Al3Ti2 [P4/m, #83] | PBEsol | density of states within about 0.4 eV of the Fermi level: 0.620 states/eV per atom
CGe3Si8 [Cm, #8], neutral vacancy on the Ge sublattice (V_Ge) (next to 1 C), vs. pure elements, 36 atoms/cell | LDA (remark: doubtful: it includes the strain energy of another functional's geometry) | formation energy: 1.27 eV